Task: estimate the r²SCAN+rVV10 shifted to the HSE06 gap result for DyYGeCl$_2$ (space group No. 156).
Answer: refractive index at 589 nm (across c) 2.06 and refractive index at 589 nm (along c) 3.17

Task: estimate the r²SCAN shifted to the HSE06 gap + SOC result for C7H6K3N3O4PbS3 (space group P21/m).
Answer: refractive index at 589 nm (at 24° from c) 1.69, refractive index at 589 nm (along b) 1.78 and refractive index at 589 nm (at 40° from a) 1.97